{"formula": "CaSi", "sg": "Cmcm, #63", "case": "randomly distributed substitutional Si on Ca sites, defect-to-lattice-site ratio 6.2:100, corresponding to 12% of the calcium positions", "xc": "DFT (PBEsol)", "remark": "many defects may have changed form on relaxing", "typical nearest-neighbor distance d(Ca–Ca) [Å]": 3.53, "typical dNN(Ca→Si) [Å]": 2.99, "typical nearest-neighbor distance d(Si–Si) [Å]": 2.41}